Compound	Case	Theory	Closest Zn-W separation at the solute atom [Å]	q_Bader of the Zn solute [e]	Voronoi cell volume of the Zn solute [Å^3]
Zn at the Σ5 (310)[001] symmetric tilt grain boundary in bcc W	most stable site, one solute atom per 0.79 nm²	r²SCAN	2.58	-0.16	16.6